Al3In2O8 [No. 12]; PBEsol; density of states within about 0.4 eV of the Fermi energy: 0.544 states/eV per atom
Ag7Cu3 [R-3m], neutral Cu vacancy (6-fold site), 40-atom cell; PBEsol; density of states within about 0.4 eV of the Fermi energy: 0.280 states/eV per atom
GaMn2B2 [No. 65]; PBEsol; density of states within about 0.4 eV of the Fermi energy: 0.652 states/eV per atom; spin polarisation in the vicinity of the Fermi level: 13.00 %; maximum local spin moment: 0.388 μB
CuAl2O4 [Fd-3m], Cl substituting for O, 12.5% Cl; LDA; density of states within about 0.4 eV of the Fermi energy: 0.439 states/eV per atom; spin polarisation in the vicinity of the Fermi level: -33.49 %; net spin magnetic moment per cell: 0.999 μB; maximum local spin moment: 0.386 μB
Mg2Sc3Cu [P4/mmm], Li substituting for Mg, 1 in 8; r2SCAN; density of states within about 0.4 eV of the Fermi energy: 0.868 states/eV per atom
Pt8Co3Fe5 [No. 6], neutral Co_Fe (site 4 of 5), 32 atoms per supercell; HSE06; density of states within about 0.4 eV of the Fermi energy: 0.312 states/eV per atom; spin polarisation in the vicinity of the Fermi level: -29.49 %; net spin magnetic moment per cell: 50.76 μB; maximum local spin moment: 3.574 μB
SnPd7Sb2 [No. 69]; r2SCAN; density of states within about 0.4 eV of the Fermi energy: 0.351 states/eV per atom
Hf8C3N4 [No. 12], Ge_C (site 1 of 2), 1 out of 6; r2SCAN+SOC; density of states within about 0.4 eV of the Fermi energy: 0.245 states/eV per atom
Al8NiZr2 [No. 123], Mn_Ni, 1 out of 4; HSE06; density of states within about 0.4 eV of the Fermi energy: 0.306 states/eV per atom
CuCa2N2 [No. 139], neutral Va_Ca, 25 atoms per supercell; PBEsol; density of states within about 0.4 eV of the Fermi energy: 0.658 states/eV per atom
D0c AlPt3, Na_Al, 1 out of 8; PBEsol; density of states within about 0.4 eV of the Fermi energy: 0.613 states/eV per atom
SnPd4Ca2Si3 [No. 115]; HSE06; density of states within about 0.4 eV of the Fermi energy: 0.375 states/eV per atom
Pd2Mo [No. 139], neutral Va_Mo, 27 atoms per supercell; optPBE-vdW; density of states within about 0.4 eV of the Fermi energy: 0.822 states/eV per atom
Nb4Ti4Si5Ge3 [No. 6]; optB86b-vdW; density of states within about 0.4 eV of the Fermi energy: 0.556 states/eV per atom
PtCo3Sc2 [No. 166]; optB88-vdW; density of states within about 0.4 eV of the Fermi energy: 1.027 states/eV per atom; spin polarisation in the vicinity of the Fermi level: -29.00 %; maximum local spin moment: 0.956 μB
Y6Sb5Se [C2/m]; HSE06; density of states within about 0.4 eV of the Fermi energy: 0.170 states/eV per atom
Sn5Ge7 [No. 143], In_Sn (next to 1 Ge and 3 Sn), 1 out of 15; r2SCAN; density of states within about 0.4 eV of the Fermi energy: 0.122 states/eV per atom
CaGa2Sn [Pnma]; r2SCAN+D3(BJ); density of states within about 0.4 eV of the Fermi energy: 0.238 states/eV per atom
CoRu3Sc4 [No. 139], neutral Va_Sc, 32 atoms per supercell; r2SCAN; density of states within about 0.4 eV of the Fermi energy: 0.874 states/eV per atom
Hf2CN [No. 160], Si_C, 1 out of 7; MS0; density of states within about 0.4 eV of the Fermi energy: 0.303 states/eV per atom
IrTa [No. 51], W_Ir (site 1 of 2), 1 out of 12; HISS; density of states within about 0.4 eV of the Fermi energy: 0.522 states/eV per atom
Mg2BaSi2 [No. 139], Al_Mg, 1 out of 10; r2SCAN+SOC; density of states within about 0.4 eV of the Fermi energy: 0.294 states/eV per atom
L12 Pt3Ti, La_Ti, 1 out of 8; r2SCAN+SOC; density of states within about 0.4 eV of the Fermi energy: 0.435 states/eV per atom
AlCo2Si2 [No. 164]; LDA; density of states within about 0.4 eV of the Fermi energy: 0.339 states/eV per atom